Computed values

| Crystal | Space group | Theory | Remark | Energy of mixing from AgZn and AgLi in the Pm-3m structure [meV/atom] |
|---|---|---|---|---|
| cubic Ag₄Li₃Zn | Im3̄m | DFT (PBEsol) | doubtful | -30.24 |